{"compound": "cubic diamond (C)", "system": "Ag(C) center, charge +2, spin 1/2, about C3v symmetry, nucleus: C with 4 C at 1.52 to 1.55 Å, 2.25 Å from the atom with the most spin, mean of 3 alike", "method": "DD-PBE0 on HSE06 geometries", "isotropic ¹³C hyperfine coupling constant [MHz]": 34.5, "dipolar ¹³C hyperfine coupling constant T (A∥ = a_iso + 2T) [MHz]": 5.34, "spin density integrated over the atom's Voronoi cell [electrons]": 0.041}
{"compound": "bare hexagonal La2O3(0001)", "system": "C atom (in C3H9Si; bonded to 3 H and Si; one of 3 alike) of reacted SiHMe3 (split into C3H9Si (on O) and H (on La)), coverage 0.83 per nm²", "method": "PBEsol ΔSCF on r2SCAN+rVV10 geometries", "remark": "its lab check passed, but had no case like this; other products may be lower; a little less sure, as it converged slowly", "E_B(C 1s) (adsorbate-free surface E_vac = 0, calibrated to one experimental line) [eV]": 288.91}
{"compound": "zirconium silicide ZrSi2", "space_group": "Cmcm", "system": "Ta diffusion by exchange with a vacancy, on Zr's site, paired with a vacancy of Zr, axes c < a < b", "method": "RPBE on r2SCAN geometries", "remark": "the same calculation in r2SCAN missed its lab check", "E_a for diffusion at constant c_v [eV]": 4.72}
{"compound": "[Au(SO4)(H2O)3]⁺(aq) + SO4²⁻(aq) ⇌ [Au(SO4)2(H2O)2]⁻(aq) + H2O", "system": "ligand, in any protonation state: sulfate", "method": "ωB97M-V/SMD//B3LYP-D4 with 12 explicit outer waters", "remark": "this method missed its lab check; the method's mean absolute error on like measurements is 2.5 log units", "log K for binding at 25 °C": 0.2, "standard-state reaction Gibbs free energy (25 °C) [kJ/mol]": -1.3}
{"compound": "non-crystalline In–Ga–Zn oxide with [In]:[Ga]:[Zn] = 2:3:1", "system": "Zn atom (bonded to 4 O; 3.89 Å from the defect) at an O vacancy (charge +2; the missing O was bonded to 1 In and 2 Ga; nearest metals Ga at 2.0 Å, In at 2.0 Å, Ga at 3.0 Å, Ga at 3.1 Å and Ga at 3.5 Å)", "method": "r²SCAN", "remark": "such values missed their lab check; a learned potential made the glass", "⁶⁷Zn quadrupolar coupling constant C_Q [MHz]": 24.5, "electric field gradient asymmetry parameter": 0.37}
{"compound": "bare monoclinic-phase HfO2 (001) substrate", "system": "surface Hf atom (bonded to 6 O; 0.8 Å below the adsorbate-free surface's top heavy atom) beside intact adsorbed SiMe3(NHSiMe3), coverage 0.95 per nm²", "method": "HSE06 ΔSCF on r2SCAN+rVV10 geometries", "remark": "its lab check passed, but had no case like this; the surface is metastable, as it has a lower form; at best metastable, as a reacted form is lower; a bond of the surface opens; less sure for a transition metal in a compound", "Hf 4f7/2 chemical shift referenced to the substrate's own Hf 4f7/2 line [eV]": -0.26}
{"compound": "the second transition state in the aqueous cleavage of the Si-O bond of Si(OSiH3)F2-OSiH3 (a cluster model of SiO2) by F⁻", "system": "1 further explicit water, etchant at 1 mol/L, associative path; at this point: Si-O forms", "method": "ωB97M-V/SMD//B3LYP-D4", "Wiberg bond index of the Si–O bond to the leaving group": 0.63, "IAO atomic charge at the Si centre [e]": 1.97, "IAO charge on the leaving O [e]": -1.03, "Si-O Wiberg bond order (forming bond)": 0.07}
{"compound": "Cu-substituted NiAl(100) (Al-terminated, one Al → Cu, site depth 2.9 Å)", "method": "BEEF-vdW on rescaled rev-vdW-DF2 geometries", "remark": "the same calculation in rev-vdW-DF2 missed its lab check on pure metals; the clean slab may be magnetic", "substitution energy of Cu for Al relative to bulk Cu and bulk Al [eV]": 0.88}
{"compound": "adsorbate-free wurtzite-type ZnO(10-10)", "system": "N atom (in H3N2; bonded to 2 H and N, and to Zn of the surface) of the adsorbed product of the step N2H4 → NHNH2* + H* (N2H4 dissociates at a bond to H), coverage 0.75 per nm²", "method": "HSE06 ΔSCF on r2SCAN+rVV10 geometries", "remark": "the product may have lower forms", "E_B(N 1s) (adsorbate-free surface E_vac = 0, calibrated to one experimental line) [eV]": 405.51}
{"compound": "tantalum carbide TaC", "space_group": "Fm-3m", "system": "Ir diffusion by exchange with a vacancy, on C's site, paired with a vacancy of C", "method": "PBEsol on r2SCAN geometries", "remark": "not checked against measurements; activation energies built on it missed their lab check", "migration barrier in all three dimensions [eV]": 2.94, "energy of the highest solute–vacancy exchange transition state above the lowest-energy solute–vacancy pair [eV]": 2.17}
{"compound": "a single S adatom on Ta(100)", "method": "transition-state theory on RPBE with r2SCAN+rVV10's prefactor", "remark": "the same calculation in r2SCAN+rVV10 missed its lab check on barriers", "per-path rate constant for hopping in the lowest-barrier direction at 25 °C [s⁻¹]": 2e-07, "per-path rate constant for hopping in the lowest-barrier direction at 100 °C [s⁻¹]": 0.0017, "per-path rate constant for hopping in the lowest-barrier direction at 250 °C [s⁻¹]": 51, "per-path rate constant for hopping in the lowest-barrier direction at 400 °C [s⁻¹]": 15000}
{"compound": "the aqueous oxidation of the Si-As bond of SiH2(OH)-AsH2 (a cluster model of arsenic-doped silicon) by H2SO5", "system": "3 further explicit waters, etchant at 1 mol/L, its parts already together, multistep oxidation", "method": "LC-ωPBE-D3(BJ)/SMD//B3LYP-D4", "remark": "this method missed its lab check", "ΔG of the reactant complex vs. separated reactants (25 °C) [kJ/mol]": 14.1, "relative Gibbs free energy of TS1 vs. separated reactants (As–O formation with O–O cleavage, 25 °C) [kJ/mol]": 99.9, "Gibbs energy of the intermediate relative to the separated reactants (with the bond whole after the oxidant has split, 25 °C) [kJ/mol]": -286.5, "second-transition-state Gibbs free energy relative to the reactant asymptote, Si-O forms and Si-As breaks, 25 °C [kJ/mol]": -272.8, "Gibbs free energy change from the separated reactants to the product complex at 25 °C [kJ/mol]": -382.1}
{"compound": "protolytic elimination of CH4 from Ta(CH3)3Cl2 + CH3CH2OH to form Ta(CH3CH2O)(CH3)2Cl2 in the gas phase", "method": "PBE0-D3(BJ)//ωB97X-D3(BJ)", "remark": "the same calculation in ωB97M-V missed its lab check on activation energies", "singlet TS enthalpy relative to isolated reactants (T = 298 K) [kJ/mol]": 23.5}
{"compound": "gaseous MgH(tBu)", "system": "name: (tert-butyl)hydridomagnesium", "method": "binary-encounter-Bethe (BEB) theory on Hartree-Fock orbitals with an ωB97M-V threshold", "remark": "this method missed its lab check", "maximum total electron-impact ionization cross section [Å²]": 14.7}
{"compound": "theta-Al2O3", "system": "V(Al)–H(i) center, charge -2, Cs symmetry, local vibrational mode: the only one, mainly a stretch of O-H", "method": "r²SCAN", "harm. freq. [cm^-1]": 3681, "harmonic wavenumber for a supercell of 100 lattice sites with single-k-point sampling [cm^-1]": 3760, "harmonic wavenumber with deuterium substituted for the hydrogen atom of the defect [cm^-1]": 2679, "harmonic vibrational frequency with ¹⁸O substituted for ¹⁶O at an O site 0.97 Å from the defect H atom [cm^-1]": 3669}
{"compound": "vanadium silicide VSi2", "space_group": "P6222", "system": "C40 structure, in tension along [0001], other stresses relaxed", "method": "PBEsol", "true axial stress σ_t under 15% tensile strain [GPa]": 35.7, "true axial stress σ_t under 17.5% tensile strain [GPa]": 37.2, "true axial stress σ_t under 20% tensile strain [GPa]": 37.8, "true axial stress σ_t under 22.5% tensile strain [GPa]": 37.7, "true axial stress σ_t under 25% tensile strain [GPa]": 36.8}
{"compound": "hydroxylated m-ZrO2(-111) slab with 4.5 bridge-bonded OH per nm² of surface", "system": "N atom (bonded to 2 C and Si; accepting an H bond from O) of intact adsorbed SiH2(NEt2)2, coverage 0.75 per nm²", "method": "PBEsol ΔSCF on r2SCAN+rVV10 geometries", "remark": "not checked against measurements; a bond of the surface opens", "N 1s binding energy shift with respect to N bonded to 2 C and Si in vapour-phase SiH2(NEt2)2 [eV]": -0.65}
{"compound": "In-Zn-O in the amorphous phase (In:Zn at. ratio 5:1)", "system": "O atom (bonded to 1 In and 2 Zn; 2.59 Å from the defect) at an O vacancy (charge +2; the missing O was bonded to 1 In and 2 Zn; nearest metals Zn at 2.0 Å, Zn at 2.1 Å, In at 2.3 Å, Zn at 3.2 Å and In at 3.6 Å)", "method": "LAK on r2SCAN geometries", "remark": "such values missed their lab check; a learned potential made the glass; the sign means little, as η is near 1", "¹⁷O quadrupole coupling constant (C_Q) [MHz]": 3.77}
{"compound": "P-doped CdTe (F-43m, 9.0×10²⁰ cm⁻³, 6.25% of Te sites substituted)", "system": "periodic array of neutral dopants, at the undoped r2SCAN+rVV10 lattice, no spin-orbit coupling", "method": "LAK on r2SCAN geometries", "remark": "not checked against measurements", "number of mobile holes per impurity atom": 1}
{"compound": "Si3N4/GaN (polar faces)", "system": "Si atom (bonded to 4 N at 1.70 to 1.87 Å; 3.1 Å from the defect's centre; 2.3 Å into the amorphous Si3N4 from the interface at the Ga face (0001) of GaN) at an N dangling bond (backed by two Si) (charge +1; 3.6 Å into the amorphous Si3N4 from the interface at the Ga face (0001) of GaN) in a stack", "method": "r2SCAN ΔSCF on HSE06 geometries", "remark": "atoms' shifts narrowly missed their lab check; one small model of the interface; the frozen core made Si's shifts 12% too large in test molecules", "Si 2p BE shift (reference: mean peak position inside the amorphous Si3N4, defect absent) [eV]": 0.54}
{"compound": "NbN", "space_group": "P-6m2", "system": "Ta migration by the vacancy mechanism, on Nb's site, paired with a vacancy of Nb", "method": "r²SCAN", "remark": "not checked against measurements", "E_b(solute–vacancy), with E_b > 0 for attraction [eV]": 0.02}
{"compound": "the gas-phase protolysis TaCl4I + HI → TaCl3I2 + HCl", "method": "PW6B95-D3(BJ)//ωB97X-D3(BJ)", "remark": "the same calculation in ωB97M-V missed its lab check on activation energies", "singlet TS enthalpy relative to isolated reactants (T = 298 K) [kJ/mol]": 20.0}
{"compound": "Sn in the symmetric tilt Σ3(112)/[1-10] GB of fcc Ir", "system": "one solute atom per 0.72 nm²", "method": "r²SCAN", "remark": "not checked against measurements", "ΔE_seg,FS from substitutional bulk Ir, minimum-energy site on either fracture surface, negative if bound [eV]": -2.96}
{"compound": "polar orthorhombic (Pca21) Hf0.25Zr0.75O2 with La on 6.25% of the cation sites and compensating vacancies on 1.56% of the O sites", "system": "stress-free, one quasi-random Zr23Hf7La2O63 cell", "method": "PBEsol", "remark": "not checked against measurements", "bulk modulus (Voigt–Reuss–Hill average) [GPa]": 195, "Hill-averaged shear modulus [GPa]": 94}
{"compound": "Al(N(CH3)2)3 adsorbed on Al-terminated θ-CuAl2(001) precovered with 2.2 hfac per nm²", "system": "1.83 nm² cell, hfac: hexafluoroacetylacetonate", "method": "rev-vdW-DF2", "remark": "the surface itself rearranges; the layer rearranges into a higher form than its reference, and a lower one may exist; the layer has a lower arrangement that the search missed; the search may have missed a lower arrangement of the layer", "nearest surface Al distance from adsorbate N [Å]": 2.05, "longest aluminum-nitrogen bond length in the adsorbate [Å]": 1.98, "longest carbon-nitrogen bond length in the adsorbate [Å]": 1.50}
{"compound": "Si(110) covered with hydrogen except at the reacting site", "system": "band of the bend of SiH bonded to Ge and two Si (2 modes per cell) at the reacting site after the step GeH4(g) → GeH3* + H* (at two bonded surface atoms (bare Ge and bare Ge)), 1.3 nm² cell", "method": "r2SCAN+rVV10", "remark": "the product may have lower forms", "lower end of the band's harmonic frequency range [cm^-1]": 625, "highest harmonic normal-mode frequency within the band [cm^-1]": 630}
{"compound": "cubic Sc2O3", "system": "Al(Sc) center, on the Sc site with 6 O neighbours at a mean 2.12 Å, net spin 1 μB at charge +1 and 0 μB at charge 0, in a metastable form at charge 0", "method": "DD-r2SCAN", "offset ΔQ of the potential energy curve minima for charge states +1 and 0 [amu^½ Å]": 2.82, "max. atomic displacement, +1/0 [Å]": 0.41}
{"compound": "R3m-structured InGaZnO4 with 7.7×10²⁰ W atoms per cubic centimeter in place of 6.25% of its Ga atoms", "system": "crystal with Ga and Zn in separate layers, periodic array of neutral dopants, at the undoped r2SCAN lattice, site symmetry 3m, no spin-orbit coupling", "method": "r²SCAN", "remark": "not checked against measurements; another form is close in energy, and other methods may prefer it", "doping-induced valence band edge shift (aligned at the host cores) [eV]": -0.027, "Bloch character retained by the valence band edge [%]": 95, "W contribution to the valence band maximum [%]": 0.2, "exchange splitting of the valence band maximum (minority minus majority spin) [eV]": 0.008, "energy shift of the bottom of the conduction band on doping, with the cores of the host atoms lined up [eV]": 0.008, "conduction-band-edge spectral weight after doping [%]": 99}
{"compound": "α-cristobalite SiO2(101) with 4.9 single silanols per nm²", "system": "band of the Si-O stretch of OH bonded to Si (mixed with the motion of the slab's own bonds; the highest in wavenumber of 3 such; one mode per cell) at the reacting site after the step O-H* + SiPh(OMe)3 → O-SiPh(OMe)2* + MeOH, 1.6 nm² cell", "method": "rev-vdW-DF2", "remark": "such values missed their lab check in r2SCAN+rVV10; the product may have lower forms", "harm. freq. [cm^-1]": 984}
{"compound": "the reaction Ru(CH2CHCH2)2(cod)* → Ru(CH2CHCH2)(CH2CHCH)(cod)* + H* on Ru(0001) precovered with 7.5 NH per nm²", "system": "1.59 nm² cell, cod: 1,5-cyclooctadiene", "method": "harmonic transition-state theory on optB88-vdW//rev-vdW-DF2", "remark": "the same calculation in rev-vdW-DF2 missed its lab check on clean surfaces' barriers; the layer has a lower arrangement that the search missed; may be too fast, as any rise to the separated fragments isn't counted", "lg(k_fwd/s⁻¹) at 200 °C": 9.8, "lg(k_fwd/s⁻¹) at 300 °C": 10.3, "lg(k_fwd/s⁻¹) at 400 °C": 10.7}
{"compound": "single Co adatom on Mo(110) with Cu in a quarter of its top layer", "method": "r2SCAN+rVV10", "remark": "functionals disagree on its spin; the added element's arrangement is assumed", "shortest adatom–Cu bond length at the saddle point of the hop with the lowest activation energy [Å]": 2.31, "height h at the TS of the most favorable hop, above the top atom of the clean surface [Å]": 1.80, "Bader charge at the saddle point of the lowest-barrier hop [e]": -0.06, "adatom local spin magnetic moment, magnitude, by Hirshfeld analysis at the saddle of the minimum-barrier hop [Bohr magnetons]": 2.22}
{"compound": "TiN/Al0.67Sc0.33N/TiN stack in short circuit ((0001)-oriented wurtzite film, Ti-terminated (111) electrodes)", "system": "8 cation planes thick, ordered alloy with zigzag chains of the rarer cation, rock-salt TiN strained to fit the film, abrupt single-domain model, polarized from bottom to top, with one added H atom in the layer of cation plane 2 from the bottom, one per 55 Å², neutral cell", "method": "PBEsol on r2SCAN+rVV10 geometries", "remark": "not checked against measurements; the electrode is strained by up to 5.6%", "ΔE_f(added H), H2 reference at 0 K, uncorrected [eV]": 1.48}